Calculated properties

compound & space group & case & method & remark & ⁹¹Zr dipolar hyperfine term T (A∥ = a$_{iso}$ + 2T) [MHz] \\
\hline
monoclinic ZrO$_2$ & - & C$_\text{O}$-C$_\text{O}$ pair, charge -1, spin 1/2, on the O site with 4 Zr at a mean 2.21 Å and the O site with 3 Zr at a mean 2.09 Å, about C1 symmetry, nucleus: Zr with 6 O at 2.11 to 2.21 Å and 1 C at 2.41 Å, 2.95 Å from the atom with the most spin & HSE06 & hardly checked against measurements for such a metal; this charge is never the stable one; the orbital term is left out, and may be large; the isotropic part lacks core polarization & -6.28 \\
ordered Hf$_{0.5}$Zr$_{0.5}$O$_2$ & Pc & Ti$_\text{Hf}$-F$_\text{O}$ pair, polar orthorhombic phase, Hf and Zr in alternate (001) planes, charge +2, spin 1/2, on the O site with 1 Hf and 2 Zr at a mean 2.11 Å, about C1 symmetry, nucleus: Zr with 7 O at 2.02 to 2.36 Å, 2.36 Å from the atom with the most spin & DD-PBE0 on HSE06 geometries & hardly checked against measurements for such a metal; the isotropic part lacks core polarization & -0.65 \\